Calculated properties

optB88-vdW//rev-vdW-DF2 run on Al(CH2CHCH2)Cl2 adsorbate on the Al/Co-terminated CoAl(110) facet (remark: the same calculation in rev-vdW-DF2 missed its lab check on binding energies; some starts fell apart, so it may be short-lived) finished: harmonic ΔG_ads at 200 °C, 10 Pa = -1.36 eV, harmonic ΔG_ads at 300 °C, 10 Pa = -1.06 eV, harmonic ΔG_ads at 400 °C, 10 Pa = -0.76 eV
optB88-vdW//rev-vdW-DF2 run on Ir(111) with adsorbed SiF4 (remark: the same calculation in rev-vdW-DF2 missed its lab check on binding energies) finished: harmonic ΔG_ads at 200 °C, 10 Pa = 0.77 eV, harmonic ΔG_ads at 300 °C, 10 Pa = 0.98 eV, harmonic ΔG_ads at 400 °C, 10 Pa = 1.19 eV
r2SCAN+rVV10//rev-vdW-DF2 run on C2H6 adsorbed on Hf/N-terminated HfN(100) (remark: the same calculation in rev-vdW-DF2 missed its lab check on binding energies; the program warned about an electronic state) finished: harmonic ΔG_ads at 200 °C, 10 Pa = 0.62 eV, harmonic ΔG_ads at 300 °C, 10 Pa = 0.82 eV, harmonic ΔG_ads at 400 °C, 10 Pa = 1.02 eV
rev-vdW-DF2 run on AlH(N(CH3)2)2 adsorbed on Al-terminated γ-TiAl(110) (remark: this method missed its lab check on binding energies) finished: harmonic ΔG_ads at 200 °C, 10 Pa = -1.29 eV, harmonic ΔG_ads at 300 °C, 10 Pa = -0.97 eV, harmonic ΔG_ads at 400 °C, 10 Pa = -0.66 eV
optB88-vdW//rev-vdW-DF2 run on TaF3 on Al-terminated Al3Ta(110) (remark: the same calculation in rev-vdW-DF2 missed its lab check on binding energies) finished: harmonic ΔG_ads at 200 °C, 10 Pa = -2.02 eV, harmonic ΔG_ads at 300 °C, 10 Pa = -1.75 eV, harmonic ΔG_ads at 400 °C, 10 Pa = -1.48 eV
r2SCAN+rVV10//rev-vdW-DF2 run on Ni(111) with adsorbed SiH4 (remark: the same calculation in rev-vdW-DF2 missed its lab check on binding energies; some starts fell apart, so it may be short-lived) finished: harmonic ΔG_ads at 200 °C, 10 Pa = -1.19 eV, harmonic ΔG_ads at 300 °C, 10 Pa = -0.98 eV, harmonic ΔG_ads at 400 °C, 10 Pa = -0.77 eV
r2SCAN+rVV10//rev-vdW-DF2 run on W(110) with adsorbed W(CO)6 (remark: the same calculation in rev-vdW-DF2 missed its lab check on binding energies) finished: harmonic ΔG_ads at 200 °C, 10 Pa = 0.76 eV, harmonic ΔG_ads at 300 °C, 10 Pa = 1.02 eV, harmonic ΔG_ads at 400 °C, 10 Pa = 1.28 eV
rev-vdW-DF2 run on Si2H6 adsorbed on Si-terminated PtSi(011) (axes b < a < c) (remark: this method missed its lab check on binding energies) finished: harmonic ΔG_ads at 200 °C, 10 Pa = 0.71 eV, harmonic ΔG_ads at 300 °C, 10 Pa = 0.92 eV, harmonic ΔG_ads at 400 °C, 10 Pa = 1.13 eV
optB88-vdW//rev-vdW-DF2 run on cyclo[C(CH2CH3)CH2CH2CHCHCH] adsorbed on Mo(110) (remark: the same calculation in rev-vdW-DF2 missed its lab check on binding energies) finished: harmonic ΔG_ads at 200 °C, 10 Pa = -1.17 eV, harmonic ΔG_ads at 300 °C, 10 Pa = -0.86 eV, harmonic ΔG_ads at 400 °C, 10 Pa = -0.56 eV
r2SCAN+rVV10//rev-vdW-DF2 run on Hdmap adsorbed on Cu(111), Hdmap: 1-dimethylamino-2-propanol (remark: the same calculation in rev-vdW-DF2 missed its lab check on binding energies) finished: harmonic ΔG_ads at 200 °C, 10 Pa = 0.25 eV, harmonic ΔG_ads at 300 °C, 10 Pa = 0.51 eV, harmonic ΔG_ads at 400 °C, 10 Pa = 0.77 eV
r2SCAN+rVV10//rev-vdW-DF2 run on Al(C2H5)2Cp adsorbed on Al-terminated RuAl(100) (remark: the same calculation in rev-vdW-DF2 missed its lab check on binding energies) finished: harmonic ΔG_ads at 200 °C, 10 Pa = -0.26 eV, harmonic ΔG_ads at 300 °C, 10 Pa = 0.06 eV, harmonic ΔG_ads at 400 °C, 10 Pa = 0.38 eV
optB88-vdW//rev-vdW-DF2 run on SiClI3/t-MoSi2(112) (Si-terminated) (remark: the same calculation in rev-vdW-DF2 missed its lab check on binding energies; an adsorbate has partly split) finished: harmonic ΔG_ads at 200 °C, 10 Pa = -0.81 eV, harmonic ΔG_ads at 300 °C, 10 Pa = -0.56 eV, harmonic ΔG_ads at 400 °C, 10 Pa = -0.32 eV